First-principles data

formula & system & theory & remark & result \\
\hline
amorphous SiO$_{2}$ with a surface OH density of 4.1 nm⁻² & reaction O-H* + (O)2Ta(NMe2)3* → (O)3Ta(NMe2)2* + HNMe2 (later ligand exchange; following O-H* + Ta(NMe2)5 → O-Ta(NMe2)4* + HNMe2 and then O-H* + O-Ta(NMe2)4* → (O)2Ta(NMe2)3* + HNMe2; the grafted Ta is bonded to two O of the surface), cell area 1.45 nm² & HSE06-D3(BJ)//r2SCAN+rVV10 & one patch of a glass that a learned potential made & lowest unoccupied eigenvalue of the final-state slab (E$_{vac}$ = 0, any gas-phase product removed) -1.49 eV \\
Si(100)-2×1 fully terminated by H–Si–Si–H dimers & reaction Si-H* + BMe3 → Si-BMe2* + CH4 (ligand exchange on a hydrogen-ended surface), cell area 1.18 nm² & r2SCAN+rVV10 & its k-points omit Γ, so the gap may be too wide & lowest unoccupied eigenvalue of the final-state slab (E$_{vac}$ = 0, any gas-phase product removed) -3.30 eV \\
Ge(111) with a monolayer of H (one on each outermost Ge atom) & etch step (*Ge)GeH2(OH) + HCl(g) → *GeH + GeH2Cl(OH)(g) (HCl breaking the last Ge-Ge back bond), cell area 1.25 nm² & r2SCAN+rVV10 & its k-points omit Γ, so the gap may be too wide & lowest unoccupied orbital energy ε$_{LUMO}$ of the slab relative to E$_{vac}$ (post-step, any volatile product removed) -3.20 eV \\